DFT results

[PET-OMAD-S (machine-learned potential)] PtPdAuGa in P4mm: compression modulus = 180 GPa
[SCAN+rVV10] CePtPO in P4/nmm, at 16 GPa: mean atomic volume = 14.2 Å³ per atom
[SevenNet-0 (machine-learned potential)] CaN6 in Fddd, -3.6% equibiaxial strain in (100): mean atomic volume = 13.1 Å³ per atom
[DFT-r2SCAN] SnAs2Se2Te2 in I-4m2, on the lattice of SnSb2Se2Te2 (remark: doubtful): density of states within about 0.2 eV of the Fermi energy = 0.402 states/eV per atom